DFT results

Compound, Space group, System, Method, ΔE_sub [eV]
NbWMo₂S₈, "Pmm2, orthorhombic", "P incorporated on the S sublattice (site 4 of 4), 1/16 substitution", PBE+D3(BJ), 2.0
PbSrNb₂O₆, "Cmmm, orthorhombic", "P incorporated on the O sublattice (2-fold site), 1/18 substitution", r2SCAN meta-GGA, 4.2
PdNi₂, "I4/mmm, tetragonal", "Zn incorporated on the Ni sublattice, 1/18 substitution", SevenNet-l3i5 (machine-learned potential), -0.9
perovskite KMgF₃, "Pm3̄m, cubic", "Hg incorporated on the K sublattice, 1/7 substitution", PET-OMat-S (machine-learned potential), 4.5